crystal  space group  system  functional  remark  result
TiAgGe2  P4/nmm, no. 129  -  PET-MAD-S 1.6 (machine-learned potential)  -  G_VRH 34.88 GPa; Hill-averaged Young's modulus 94.26 GPa; C11 149.5 GPa; C12 136.0 GPa; C13 68.64 GPa; C33 131.0 GPa
CePdSi  P63/mmc, no. 194  -  SevenNet-0 (machine-learned potential)  -  G_VRH 23.71 GPa; Hill-averaged Young's modulus 65.98 GPa; C11 159.2 GPa; C12 116.7 GPa; C13 76.54 GPa; C33 104.3 GPa
Sr6SnO8  Fm-3m, no. 225  -  SevenNet-0 (machine-learned potential)  -  G_VRH 48.75 GPa; Hill-averaged Young's modulus 122.9 GPa; C11 153.8 GPa; C12 51.21 GPa; C44 47.12 GPa; ν_VRH 0.260
TiMoCN  R3m, no. 160  -  PET-MAD-S 1.6 (machine-learned potential)  -  G_VRH 127.6 GPa; Hill-averaged Young's modulus 332.0 GPa; C11 423.6 GPa; C12 190.3 GPa; C13 207.4 GPa; C33 441.2 GPa
Cu5Li4  I4/mmm, no. 139  -  PET-OMat-S (machine-learned potential)  -  G_VRH 24.00 GPa; Hill-averaged Young's modulus 63.66 GPa; C11 102.0 GPa; C12 27.35 GPa; C13 53.01 GPa; C33 79.00 GPa
Sc5PdIn4  P4/mmm, no. 123  -  PET-OMAD-S (machine-learned potential)  -  G_VRH 34.47 GPa; Hill-averaged Young's modulus 89.59 GPa; C11 111.4 GPa; C12 44.61 GPa; C13 66.43 GPa; C33 92.89 GPa
ScIrCoGe  F-43m, no. 216  -  PET-OMat-S (machine-learned potential)  -  G_VRH 48.12 GPa; Hill-averaged Young's modulus 131.6 GPa; C11 205.4 GPa; C12 145.8 GPa; C44 66.33 GPa; ν_VRH 0.368
LiGaSnSe4  Ama2  -  PET-OMAD-S (machine-learned potential)  -  G_VRH 13.22 GPa; Hill-averaged Young's modulus 33.47 GPa; frequency of the highest optical mode at Γ in the computed cell 429.6 cm-1; relative energy E_rel (reference: I-4 ordering) 60.75 meV/atom; ν_VRH 0.266; v_L (polycrystal) 2.942 km/s
Cu3CoPtNi  P4mm  -  EAM (force field)  doubtful: it relaxed to a cell whose proportions differ from the given one's by over 8%  G_VRH 57.59 GPa; Hill-averaged Young's modulus 153.8 GPa; C11 255.3 GPa; C12 82.13 GPa; C13 132.6 GPa; C33 195.4 GPa
HfNbGaC  Pm, no. 6  -  PET-MAD-S 1.6 (machine-learned potential)  -  G_VRH 99.90 GPa; Hill-averaged Young's modulus 244.4 GPa; ν_VRH 0.224; v_L (polycrystal) 5.394 km/s; shear sound speed (polycrystalline) 3.219 km/s; elastic Debye temperature θ_D 428.2 K
Na2AgAuSe2  P-6m2, no. 187  -  DFT-PBEsol  -  G_VRH 12.11 GPa; Hill-averaged Young's modulus 33.03 GPa; ν_VRH 0.364; v_L (polycrystal) 3.009 km/s; shear sound speed (polycrystalline) 1.390 km/s; elastic Debye temperature θ_D 165.2 K
MgPbSnSe3  P3m1, no. 156  -  DFT-PBEsol  -  G_VRH 28.97 GPa; Hill-averaged Young's modulus 74.42 GPa; C11 91.00 GPa; C12 35.70 GPa; C13 44.45 GPa; C33 87.01 GPa
Zr2Au4Cd3  C2/m, no. 12  -  PET-MAD-S 1.6 (machine-learned potential)  -  G_VRH 22.34 GPa; Hill-averaged Young's modulus 62.60 GPa; ν_VRH 0.401; v_L (polycrystal) 3.304 km/s; shear sound speed (polycrystalline) 1.342 km/s; elastic Debye temperature θ_D 168.2 K
ordered MgSe0.75S0.25  P-43m, no. 215  -  SevenNet-0 (machine-learned potential)  -  G_VRH 17.87 GPa; Hill-averaged Young's modulus 47.71 GPa; C11 62.08 GPa; C12 41.15 GPa; C44 25.57 GPa; ν_VRH 0.335
oxovanadium(V) phosphate  C2/c, no. 15  -  DFT (r2SCAN)  -  G_VRH 69.11 GPa; Hill-averaged Young's modulus 165.2 GPa; energy difference ΔE with respect to the P4/nmm phase 41.08 meV/atom; ν_VRH 0.195; v_L (polycrystal) 7.288 km/s
LiAgCrO4  I-4  -  DFT-PBEsol  -  G_VRH 11.74 GPa; Hill-averaged Young's modulus 32.40 GPa; C11 55.55 GPa; C12 31.83 GPa; C13 43.09 GPa
MnNbGaC  P-6m2, no. 187  -  PET-OMat-S (machine-learned potential)  -  G_VRH 94.94 GPa; Hill-averaged Young's modulus 234.9 GPa; C11 270.4 GPa; C12 93.14 GPa; C13 95.87 GPa; C33 233.0 GPa
RbLi2BiCl6  R-3, no. 148  -  DFT-PBEsol  -  G_VRH 7.58 GPa; Hill-averaged Young's modulus 19.50 GPa; C11 31.73 GPa; C12 10.67 GPa; C13 7.77 GPa
Lu3Cu3SeS5  P31m, no. 157  -  PET-OMat-S (machine-learned potential)  -  G_VRH 35.85 GPa; Hill-averaged Young's modulus 93.24 GPa; C11 137.3 GPa; C12 50.36 GPa; C13 48.07 GPa; C33 133.6 GPa
InCuSb  F-43m, no. 216  -  SevenNet-0 (machine-learned potential)  -  G_VRH 6.71 GPa; Hill-averaged Young's modulus 19.41 GPa; C11 70.26 GPa; C12 53.98 GPa; C44 5.90 GPa; ν_VRH 0.446
TePCl  P3m1, no. 156  on the lattice of TeAsCl  rev-vdW-DF2  -  G_VRH 15.88 GPa; Hill-averaged Young's modulus 37.42 GPa; C11 68.89 GPa; C12 11.12 GPa; C13 8.19 GPa
Sc4RhLi2Ga  R-3m  -  MACE-MPA-0 (machine-learned potential)  -  G_VRH 41.59 GPa; Hill-averaged Young's modulus 102.1 GPa; C11 116.6 GPa; C12 38.40 GPa; C13 30.43 GPa; C33 130.1 GPa
Pd6Au5Ag  P2/m, no. 10  -  DFT-PBEsol  -  G_VRH 51.88 GPa; Hill-averaged Young's modulus 142.3 GPa; ν_VRH 0.372; v_L (polycrystal) 4.079 km/s; shear sound speed (polycrystalline) 1.842 km/s; elastic Debye temperature θ_D 247.2 K
Pt3Au7  Amm2  -  PET-OMat-S (machine-learned potential)  -  G_VRH 20.54 GPa; Hill-averaged Young's modulus 59.12 GPa; ν_VRH 0.439; v_L (polycrystal) 3.151 km/s; shear sound speed (polycrystalline) 1.040 km/s; elastic Debye temperature θ_D 136.6 K